Calculated properties

crystal; symmetry; functional; threshold energy for direct absorption of 1 per micrometer [eV]; calculated blueshift of the absorption onset from the bandgap [eV]; threshold energy for direct absorption of 10 per micrometer [eV]; direct-transition absorption coefficient α(589 nm) [per μm]; ideal PCE at 0.5 μm absorber thickness (direct transitions only) [%]
Cs2CdH4; Pnma; r2SCAN shifted to the HSE06 gap; 4.83; 0.06; 5.00; 0.00; 0.0